## bare TiN(100) versus amorphous SiO2 with 4.1 OH per nm², initial uptake of tricarbonyl(cycloheptatriene)molybdenum after the inhibitor (dimethylamino)trimethylsilane (100 Pa; a layer with a one-molecule gap in each cell wherever it stays), precursor at 10 Pa
transition-state theory on optB88-vdW//r²SCAN+rVV10 (no better than guessing on published processes) results
remark: r2SCAN+rVV10 missed its lab check on sticking probabilities; first steps on ideal surfaces, not a film's selectivity; one patch of a glass that a learned potential made; the limits are for a further step that takes 1 s or no time; the slab has a lower form; this approach missed its lab check on selectivity; uptake on SiO2 is rough; uptake on TiN(100) may be too high
lower limit of log10 of the uptake rate on TiN(100) over that on SiO2 (150 °C): 10.8
lower limit of log10 of the uptake rate on TiN(100) over that on SiO2 (250 °C): 9.8
upper limit of log10 of the uptake rate on TiN(100) over that on SiO2 (150 °C): 14.4
upper limit of log10 of the uptake rate on TiN(100) over that on SiO2 (250 °C): 15.1